Calculated properties

| Formula | Case | Theory | Remark | Segregation energy at the most favourable site relative to the corresponding bulk MoSi2 site, negative if bound [eV] |
|---|---|---|---|---|
| substitutional Ru on the Si site at the (112)[1-10] symmetric tilt grain boundary of C11b MoSi2 | 1.22 solute atoms per nm² | RPBE | not checked against measurements | -2.42 |